r2SCAN+rVV10 run on Fm-3m Ir(100) deposited on Pnma NiGe(011) finished: work of separation = 3.79 J m⁻², minimum distance across the interface d_min = 2.34 angstrom, work function difference (Ir minus NiGe) = 0.931 eV
r2SCAN+rVV10 run on Pnma ThSe2(001) on Pnma ThS2(001) finished: work of separation = 1.69 J m⁻², minimum distance across the interface d_min = 2.82 angstrom, interfacial dipole = 1.41 eV
r2SCAN+rVV10 with HSE06 band edges run on Fd-3m NdPt2(110) on F-43m CdSe(110) (remark: this method failed a lab check: a barrier's change between two metals on one substrate; 4f levels left out) finished: barrier height ΦBn = -0.293 eV, barrier height ΦBp = 1.68 eV
r2SCAN+rVV10 with HSE06 band edges run on Pnma MoO3(100) on P42/ncm AuBr(001) finished: ΔEv (MoO₃ relative to AuBr) = -2.00 eV, ΔEc (MoO₃ relative to AuBr) = -1.30 eV
r2SCAN+rVV10 run on I4/m Nb₅Te₄(100) deposited on R-3m MgB₉N(10-11) finished: minimum distance across the interface d_min = 2.27 angstrom, interfacial dipole = -0.426 eV
r2SCAN+rVV10 with HSE06 band edges run on Pnnm FeP2(010) on P3221 SiO2(01-11), fit 3 finished: ΔEv (FeP₂ relative to SiO₂) = 2.47 eV, ΔEc (FeP₂ relative to SiO₂) = -3.78 eV
r2SCAN+rVV10 run on P-3m1 Rb2PtC2(10-10) on P-3m1 HfS2(0001) finished: work of separation = 0.465 J m⁻², minimum distance across the interface d_min = 3.17 angstrom, interfacial dipole = -3.39 eV
r²SCAN run on V4C3 [Cmmm] (remark: the crystal is unstable) finished: exothermicity of the reaction with Mg(s) = 0.01 eV per Mg atom
r2SCAN+rVV10 run on Fd-3m TiW(100) [bcc (100)] deposited on Fm-3m TiN(100) finished: work of separation = 2.47 J m⁻², minimum distance across the interface d_min = 2.05 angstrom, work function difference (TiW minus TiN) = 1.02 eV
r2SCAN+rVV10 with HSE06 band edges run on Fd-3m Mg₂GeO₄(111) on R-3 CrCl₃(0001) finished: ΔEv (Mg₂GeO₄ relative to CrCl₃) = 1.58 eV, ΔEc (Mg₂GeO₄ relative to CrCl₃) = 2.92 eV
r2SCAN+rVV10 run on Pm-3m TiRu(110) deposited on C2/m SrBi₂O₄(100), coincidence cell 2 finished: minimum distance across the interface d_min = 1.85 angstrom, interfacial dipole = 2.46 eV
r2SCAN+rVV10 with HSE06 band edges run on R-3c Ga₂O₃(01-12) on F-43m BAs(110) finished: ΔEv (Ga₂O₃ relative to BAs) = -4.08 eV, ΔEc (Ga₂O₃ relative to BAs) = -1.20 eV
r2SCAN+rVV10 run on Pm-3m Ba₃SnO(110) deposited on P6₃/mmc MoS₂(0001) finished: minimum distance across the interface d_min = 3.05 angstrom, interfacial dipole = -2.91 eV
r2SCAN+rVV10 with HSE06 band edges run on Fm-3m CrN(100) on I4/mcm KN₃(112) finished: ΔEv (CrN relative to KN₃) = 2.16 eV, ΔEc (CrN relative to KN₃) = -1.74 eV
r2SCAN+rVV10 run on Fm-3m Ag(100) on Ia-3 Mg3P2(110) finished: minimum distance across the interface d_min = 2.45 angstrom, interfacial dipole = 0.342 eV
r2SCAN with HSE06 band edges run on MoSi2 on AlP(001) (remark: this method failed a lab check: a barrier's change between two contacts on one III–V crystal; this method failed a lab check: a barrier's change between two nitrides or other such compounds on Si or Ge) finished: barrier height ΦBn = 0.734 eV, barrier height ΦBp = 1.52 eV